DFT results

SiO2/4H-SiC(11-20), Si atom (bonded to 1 O at 1.83 Å and 3 C at 1.85 to 1.86 Å; 1.9 Å from the defect's centre; 2.3 Å into the 4H-SiC from the interface) at a C vacancy (charge +1; spin moment 1 μB; 2.2 Å into the 4H-SiC from the interface) in a stack; HSE06 (remark: one small model of the interface; atoms move off their sites); intrinsic-atomic-orbital (IAO) charge of Si (ground state): 1.19 e